Simulation summary

When the etch step (*Si)2(*SiH)Si(OH) + H2O(g) + H2O(g) → (*Si)(*SiH)Si(OH)2 + *SiH + H2O(g) (H2O breaking the Si-Si back bond, with a second H2O as the proton's relay) on mono-H-terminated Si(100)-(2×1) (one H bonded to each dimer atom) (surface unit cell of 1.18 nm²) is calculated with rev-vdW-DF2//r²SCAN+rVV10 (remark: r2SCAN+rVV10 missed its lab check on barriers), the activation barrier relative to the adsorbed state is 1.63 eV, the energy of the transition state relative to the isolated reactants is 0.76 eV and the reverse barrier from the adsorbed products is 1.40 eV. When an extra Cu atom in amorphous TiO2 (charge +2, mean over cells) is calculated with DFT (r2SCAN) (remark: a learned potential made the glass), the Bader charge of Cu at the migration saddle point is 1.14 e, the total magnetic moment at the transition state of migration is 1 μB, the minimum Cu–neighbour separation at the saddle point of the migration path is 1.80 Å and the E_strain(TS) of the amorphous host, migration is 2.48 eV. When the second activated complex formed as HCl splits the germanium–oxygen bond of GeF3-OGe(OH)3 (a cluster mimicking GeO2) in aqueous solution (3 further explicit waters, etchant at 1 mol/L, its parts already together, associative path; at this point: Ge-Cl forms) is calculated with B3LYP-D4/C-PCM, the distance between the central Ge and the leaving O is 1.772 Å, the absolute value of the imaginary frequency is 42 1/cm, the forming Ge–Cl bond distance is 3.422 Å and the attack angle relative to the bond to the leaving group is 74 °. We ran HSE06 (partly with r²SCAN force constants) + T-matrix and Boltzmann transport on Li_Hf in monoclinic HfO2 (q = -3, n_def = 1 × 10²⁰ cm⁻³, no scattering by free carriers) (remark: the same calculation in r2SCAN missed its lab check on dopants that give free carriers; the defect's scattering is probably a little low; the host's anharmonic force constants fit less well than usual; rough, as an atom is too loosely held to be harmonic) and found that its mean phonon-defect scattering rate τ⁻¹ at 1.5 THz from the force-constant perturbation V_K alone is 48 ns⁻¹, its mean phonon-defect scattering rate τ⁻¹ at 2 THz from the force-constant perturbation V_K alone is 68 ns⁻¹, its mean phonon-defect scattering rate τ⁻¹ at 3 THz from the force-constant perturbation V_K alone is 87 ns⁻¹, its mean phonon-defect scattering rate τ⁻¹ at 4 THz from the force-constant perturbation V_K alone is 86 ns⁻¹, its mean phonon-defect scattering rate τ⁻¹ at 6 THz from the force-constant perturbation V_K alone is 110 ns⁻¹ and its mean phonon-defect scattering rate τ⁻¹ at 8 THz from the force-constant perturbation V_K alone is 110 ns⁻¹.